Task: estimate the r2SCAN+rVV10 result for a shorted thin-film capacitor of wurtzite-structured Zn0.67Mg0.33O(0001) with C-terminated TaC(111) as top and bottom electrodes (rock-salt TaC strained to fit a film 8 cation layers thick, ordered alloy with the less common cation in zigzag chains, sharp interfaces, single domain, polarized toward the interface in question) (remark: not checked against measurements).
Answer: areal density of contacts from the film's Zn to the electrode's C 7.3 per nm², shortest length of contacts from the film's Zn to the electrode's C 2.04 Å, mean length of contacts from the film's Zn to the electrode's C 2.04 Å, areal density of contacts from the film's Mg to the electrode's C 3.7 per nm², shortest length of contacts from the film's Mg to the electrode's C 2.18 Å and mean length of contacts from the film's Mg to the electrode's C 2.18 Å